DFT results

a-InGaZnO₄ (low density, 5.53 g/cc), O atom (bonded to 1 Ga and 2 Zn; 3.21 Å from the defect) at an O vacancy holding one H (charge -1; as H on metal; the missing O was bonded to 2 In and 1 Ga; nearest metals In at 1.9 Å, Ga at 1.9 Å, In at 2.1 Å, Zn at 3.9 Å and Zn at 3.9 Å) by r2SCAN (remark: not checked against measurements; a learned potential made the glass; metals trap two of the electrons, and in HSE06 such forms are almost never as stable as charge +1; without the cell's charged background, about 0.2 eV higher per unit of positive charge; with the core hole its sign may differ) → initial-state ΔBE(O 1s) vs. the O mean in the defect-free film -0.53 eV, initial-state O 1s core-level binding energy shift relative to the same atom in the defect-free structure -0.03 eV
alpha-AlF3 (space group R-3c), Cd on Al's site by r2SCAN (remark: this charge state isn't settled) → distance between Cd and its nearest neighbor F in the 0 charge state 2.01 Å, magnitude of the Cd displacement from its lattice site for defect charge 0 0.00 Å, distance between Cd and its nearest neighbor F in the -1 charge state 2.14 Å, magnitude of the Cd displacement from its lattice site for defect charge -1 0.00 Å
Al-Re compound Al₆Re (space group #63), rhenium self-interstitial, Re-Al dumbbell on Al's site, oriented about ⟨-112⟩ by r²SCAN + dilute-defect thermodynamics (remark: not checked against measurements) → apparent defect formation energy at 300 °C, stoichiometric composition 2.79 eV, E_f^eff (300 °C, 0.2 at.% excess Al) 3.86 eV, E_f^eff (300 °C, 0.2 at.% excess Re) 1.13 eV
gaseous PbH⁻, triplet, anion of: lead monohydride by PBE0-D3(BJ)//ωB97X-D3(BJ) (remark: the singlet is spin-contaminated, so the true gap is probably about twice this) → ΔE_elec(singlet − triplet) 0.23 eV
elementary step SiH₂F₂* + * → SiH₂F* + F* on NbSi₂(101̄2) with Si termination by harmonic transition-state theory on r²SCAN+rVV10//rev-vdW-DF2 (remark: the same calculation in rev-vdW-DF2 missed its lab check on barriers) → lg(k_fwd/s⁻¹) at 200 °C 6.5, lg(k_fwd/s⁻¹) at 300 °C 7.6, lg(k_fwd/s⁻¹) at 400 °C 8.4, log10 of the site-normalized backward rate constant in s⁻¹ at unit coverages, 300 °C 7.7, log10 of the reactive sticking probability at 300 °C -1.3
CH₂C(O)CHCHCHCHCH* → CH₂C(O)CHCHCH* + C₂H₂* on Mo(110) by harmonic transition-state theory on rev-vdW-DF2 (remark: this method missed its lab check on barriers) → lg(k_fwd/s⁻¹) at 200 °C 5.3, lg(k_fwd/s⁻¹) at 300 °C 6.7, lg(k_fwd/s⁻¹) at 400 °C 7.6, log10 of the site-normalized backward rate constant in s⁻¹ at unit coverages, 300 °C -2.0
Ca-Cu compound CaCu₅ (space group #191), r2SCAN structure by r2SCAN → a-axis ρ₀λ figure of merit in the constant-mean-free-path approximation 12.5 ×10⁻¹⁶ Ω m², resistivity–mean free path product for transport along c, constant-λ approximation 6.68 ×10⁻¹⁶ Ω m², ρ×λ figure of merit (constant mean free path, from the isotropic average of the conductivity tensor) 9.67 ×10⁻¹⁶ Ω m²
rearranged form of amorphous SiO2 with F, one impact of a neutral 5 eV Cl atom, incident along the normal, aimed at a point 0.1 Å from the highest Si atom, on a line that passes 0.89 Å from F 0.8 Å above the top and 0.10 Å from Si 0.4 Å below the top, slab at 0 K, depths below the host's highest atom, negative above it by r²SCAN molecular dynamics (remark: one trajectory, not a mean; a learned potential made the glass) → E_kin,proj(t = 112.4 fs) 0.02 eV, E_kin,proj(t = 154.3 fs) 0.19 eV, E_kin,proj(t = 190.3 fs) 0.86 eV, E_kin,proj(t = 217.3 fs) 0.93 eV
β-Si3N4(0001) with 6.0 NH2 and 6.0 NH per nm², band of the Si-C stretch of CH3 bonded to Si (mixed with the skeletal bend at Si bonded to C and three N; rock of CH3 bonded to Si; the lower in wavenumber of 2 such; one mode per cell) at the reacting site after the step N-H* + SiMe2(NMe2)2 → N-SiMe(NMe2)2* + CH4, 1.5 nm² cell by rev-vdW-DF2 (remark: the product may have lower forms) → mean bond length ⟨r⟩ of the stretching bonds 1.881 Å
gas-phase dissociative electron attachment e⁻ + AlH2(NMe3) → AlH2⁻ + NMe3 by r²SCAN-D4//ωB97X-D3(BJ) (remark: not checked against measurements) → thermodynamic threshold (T = 0 K) 0.30 eV
reaction Cu(acac)* + O* → Cu(CH3C(O)CHC(CH2)O)* + OH* on Cu(111), acac: acetylacetonate by rev-vdW-DF2 (remark: this method missed its lab check) → E_act vs. separately adsorbed reactants 0.64 eV
aqueous [Mo(OH)₃(H₂O)₃]⁺ ion, distorted octahedral, triplet by ωB97M-V/SMD//B3LYP-D4 with no outer waters → smallest WBI between Mo and coordinated OH⁻ 0.77, greatest Wiberg bond index from Mo to a hydroxido ligand 0.88, minimum Mo–water Wiberg bond order 0.23, maximum Mo–OH₂ Wiberg bond index 0.35
amorphous Al₂O₃ with 7.2 OH/nm², full inhibitor layer of ethanol (bound by EtOH + OH* → C2H5O* + H2O), 1.11 nm² cell, 5.4 molecules per nm² by r²SCAN+rVV10 (remark: one patch of a glass that a learned potential made; the slab has a lower form) → slab highest occupied molecular orbital (HOMO) energy, E − E_vac -5.67 eV, conduction band minimum of the slab relative to vacuum -1.81 eV
F-passivated 2×1 Si(100) surface with each dimer atom capped by a single F, one impact of a neutral 25 eV Ar atom, incident along the normal, on a line that passes 1.28 Å from F 1.5 Å above the top and 1.26 Å from Si at the top, slab at 0 K by r²SCAN molecular dynamics (remark: not checked against measurements; one trajectory, not a mean) → KE of reflected Ar 1.74 eV, kinetic energy of reflected argon normalised to its impact energy (E/E0) 7.0 %, angle of reflection θr of Ar relative to the normal 29 deg, scattering angle θ of reflected argon (from the direction of incidence) 151 deg
gas-phase reaction Zr(OEt)4 → Zr(OH)(OEt)3 + C2H4 by ωB97M(2)//PBE0-D3(BJ) (remark: not checked against measurements) → reaction enthalpy at 298 K 65.0 kJ/mol
dissociative electron capture by gaseous AlClBr₂ to give AlClBr⁻ and atomic bromine by CCSD(T)//ωB97X-D3(BJ) (remark: not checked against measurements) → thermodynamic threshold (T = 0 K) 1.79 eV